1. triclinic Co2Se2BrCl (P-1): DFT-HSE06 (remark: doubtful: it includes the strain energy of another functional's geometry) E_mix (ref. CoSeBr and CoSeCl, both C2/m) 0.428 meV per atom